Compound, Theory, Remark, Result
P63mc ZnS(10-10) [4H polytype] on I4mm BaSrTi2O6(110) [perovskite (100)], r²SCAN+rVV10, -, work of separation W_sep 0.87 J/m^2; shortest nearest-neighbor distance across the interface 1.90 Å; dipole potential step across the interface 2.16 eV
CsCl-type ThTe (110) on top of wurtzite-derived Zn₂PN₃ (100), r²SCAN+rVV10, this method failed a lab check: work of separation, work of separation W_sep 1.45 J/m^2
tetragonal Nd₂O₂Te (103) deposited on β-PbF₂ (110), r²SCAN+rVV10 with HSE06 band edges, 4f levels left out, valence band offset of Nd₂O₂Te with respect to PbF₂ 3.40 eV
tetragonal HfO₂ (100) deposited on zircon-type HfSiO₄ (101), r²SCAN+rVV10 with HSE06 band edges, -, valence band offset of HfO₂ with respect to HfSiO₄ 0.34 eV; conduction band offset of HfO₂ with respect to HfSiO₄ -0.65 eV